Calculated properties

BeBrCl in Ima2 by HSE06 (remark: doubtful: it includes the strain energy of another functional's geometry) -> alloy formation enthalpy from the Ibam parent compounds BeBr2 and BeCl2 0.984 meV/atom